Simulation summary

Q: What does LDA give for Tm-substituted polar orthorhombic ZrO₂ with Tm on 18.8% of cation sites and 4.69% of the O sites vacant to compensate it (cell and ions relaxed to zero stress, single Zr₂₆Tm₆O₆₁ SQS cell, single-domain state, 1 along the long axis, 3 along P measured from the fluorite phase) (remark: not checked against measurements; the polar phase is strongly distorted)?
A: The piezoelectric constant e31 is 1.05 C/m², the piezoelectric constant e32 is -0.41 C/m², the piezoelectric constant e15 is 0.33 C/m² and the piezoelectric constant e24 is 0.57 C/m².

Q: What does PBEsol on r2SCAN geometries give for an additional Co atom in carbon-doped oxide (SiCOH) with one methyl per Si atom (q = +1, midgap Fermi level, mean over the most stable site in each supercell) (remark: not checked against measurements; the glass is a bond-switching model)?
A: The solution energy (against bulk Co) is 3.78 eV and the solution energy (against a free Co atom) is -2.04 eV.

Task: estimate the r2SCAN + Boltzmann transport with a constant mean free path result for La₇Ni₃ [P6₃mc, No. 186] (crystal structure from r2SCAN) (remark: this method missed its lab check; the bands' parts of the mean Hall coefficient nearly cancel, so unequal scattering could change even its sign).
Answer: apparent carrier density from the size of the mean Hall coefficient at 295 K 2.00 ×10²² cm⁻³ and Hall mobility at 295 K per nm of mean free path 0.997 cm²/(V s)

Task: estimate the RPBE//r2SCAN+rVV10 result for the etch reaction Co(s) + 2 HCl(g) + CO(g) → CoCl2(CO)(g) + H2(g) of Co(s) [P63/mmc] (remark: only r2SCAN+rVV10 has a lab check's verdict; another spin state is close in energy).
Answer: overall reaction energy per atom removed 0.09 eV

Q: What does PBEsol give for the band of the Ru-O stretch of O bonded to Mo and Ru (one mode per cell) at the reacting site after the step MoOCl4 → MoOCl3* + Cl* on Ru(0001) with no preadsorbed species (A_cell = 1.0 nm²) (remark: the product may have lower forms)?
A: The mean length of the stretching bonds is 2.042 Å.

Q: What does HSE06 on r2SCAN geometries give for an O atom (bonded to 2 In and 1 Ga at 1.84 to 2.20 Å) in amorphous In-Ga-Zn oxide (In:Ga:Zn = 2:2:1) (defect-free, quenched sample 3) (remark: such values missed their lab check; a learned potential made the glass)?
A: The quadrupole coupling C_Q of ¹⁷O is 5.59 MHz.

Task: estimate the transition-state theory on PBEsol with r2SCAN+rVV10's prefactor result for an Pt self-adatom on Pt(100) (remark: the same calculation in r2SCAN+rVV10 missed its lab check on barriers).
Answer: rate per path of hopping in the easiest direction (25 °C) 3.7e-08 s⁻¹, rate per path of hopping in the easiest direction (100 °C) 0.00035 s⁻¹, rate per path of hopping in the easiest direction (250 °C) 12 s⁻¹ and rate per path of hopping in the easiest direction (400 °C) 3800 s⁻¹

Q: What does RPBE give for the Σ13 (001) twist grain boundary in fcc Ir (remark: not checked against measurements)?
A: The work of separation is 4.02 J/m².

Task: estimate the PBE0-D3(BJ)//ωB97X-D3(BJ) result for the gas-phase dissociative electron attachment e⁻ + Cu(OH)2 → Cu(OH) + OH⁻ (remark: not checked against measurements; the double hybrid and the other functionals disagree).
Answer: thermochemical threshold energy at 0 K 1.49 eV

Q: What does r2SCAN+rVV10 give for pseudomorphic Fe on bare MgO(100) (1 monolayer)?
A: The work function is 4.08 eV, the shortest distance from the first layer to substrate O is 2.12 Å, the Bader charge per atom of the first layer is -0.04 e, the magnitude of the top layer's Hirshfeld spin moment per atom is 3.42 μB and the top layer's d-band centre relative to the Fermi level is -1.60 eV.

Q: What does RPBE//r2SCAN+rVV10 give for the reaction Cl* + H* → HCl(g) (recombinative desorption) at the two atoms of one dimer (Ge-Cl and Ge-H) on otherwise clean Ge0.875Sn0.125(001)-2×1, strained to the lattice of Ge (−1.9%) (2.56 nm² cell) (remark: not checked against measurements; one random arrangement of the alloy)?
A: The reaction energy (to the separated products) is 1.23 eV, the reaction energy (to the adsorbed products, before desorption) is 1.28 eV and the desorption energy of the gaseous product is -0.05 eV.

Task: estimate the HSE06 (relaxed in HSE06) result for chlorine substituting for oxygen in amorphous InGaZnO₄ generated with a cooling rate of 270 K/ps (mean value over the sites) (remark: a learned potential made the glass; not checked against measurements; the sites that gave a value needn't be typical).
Answer: reaction energy of filling the O vacancy (negative if favourable) (from ½Cl2, charge 0 when empty and +1 when filled, Fermi level at the conduction band minimum) -1.69 eV and reaction energy of filling the O vacancy (negative if favourable) (from ½Cl2, charge +2 when empty and +1 when filled, Fermi level at the conduction band minimum) -1.96 eV

Task: estimate the B2GP-PLYP-D3(BJ)//ωB97X-D3(BJ) result for the gas-phase dissociative ionization e⁻ + Zr(NEtMe)4 → Zr(NEtMe)3⁺ (rearranged) + NEtMe + 2 e⁻ (remark: not checked against measurements).
Answer: thermochemical threshold energy at 0 K 8.56 eV

Task: estimate the RPBE//rev-vdW-DF2 result for the reaction AlH2* → AlH* + H* on Al/Sc-terminated Al3Sc(111).
Answer: activation barrier from the adsorbed reactant 0.42 eV

Q: What does r2SCAN give for an ordered alloy with Sn on 1 of 2 Ge sites in Ge (germanium) [Fd-3m, No. 227] (GeSn (F-43m), uncharged cell, pure shear stress on (111) along [11-2], other stresses zero)?
A: The strain energy (at 1.4% shear strain) is 0.5 meV/atom, the strain energy (at 3.5% shear strain) is 3.2 meV/atom, the strain energy (at 7% shear strain) is 12.3 meV/atom, the strain energy (at 10.5% shear strain) is 26.5 meV/atom, the strain energy (at 14% shear strain) is 44.9 meV/atom and the strain energy (at 17.5% shear strain) is 66.7 meV/atom.

Q: What does transition-state theory on rev-vdW-DF2//r2SCAN+rVV10 give for tricarbonyl(trimethylenemethane)ruthenium adsorbed on a full inhibitor layer of acetic acid (bound by AcOH + OH* → C2H3O2* + H2O; 3.4 per nm²) on a-SiO₂ (4.1 OH/nm²) (slab cell with a surface area of 1.45 nm²) (remark: not checked against measurements; one patch of a glass that a learned potential made; the slab has a lower form; with estimated vibrations)?
A: The log10 of the rate constant of molecular desorption in s⁻¹ (150 °C) is 12.5.